According to RPBE, F diffusion along the (10-11)[1-210] symmetric tilt grain boundary in hcp Ru (remark: the same calculation in r2SCAN missed its lab check) has a solute segregation energy from the preferred site in bulk ruthenium (negative for binding) of -0.70 eV.